First-principles data

* H-terminated Si(110) (one H per surface Si atom), recoil ejection of SiH from the surface, kick 25° from the outward normal at a random open azimuth to the group SiH as a whole, which has 3 Si-Si bonds to the surface and whose Si lies 1.22 Å below the highest atom, 1.25 nm² cell at 0 K: RPBE on r2SCAN geometries (remark: the same calculation in r2SCAN missed its lab check on differences between elements' cohesive energies) frozen-atom removal energy (to take neutral SiH far away with every atom frozen) 6.56 eV
* hydrogen-terminated Si0.5Ge0.5 (100)-(2×1) with singly capped dimer atoms, modified by adding 0.8 × 10¹⁴ cm⁻² of HCl, recoil ejection of Cl from the surface, PKA: outermost Cl with 1 Cl–Si bond to the surface, direction: outward normal, cell: 1.22 nm², temperature: 0 K: PBEsol on r2SCAN geometries (remark: not checked against measurements) frozen-atom removal energy (to take neutral Cl far away with every atom frozen) 4.42 eV